DFT results

DFT-PBEsol run on Mg-Ga compound MgGa3 (No. 194), point defect Al_Mg, sublattice concentration 1/6 (remark: doubtful) finished: substitution energy = 0.61 eV
PET-OMAD-S (machine-learned potential) run on MoTiS2Te2 (No. 156), point defect In_Ti, sublattice concentration 1/4 (remark: doubtful: it includes the strain energy of another functional's geometry) finished: substitution energy = 2.72 eV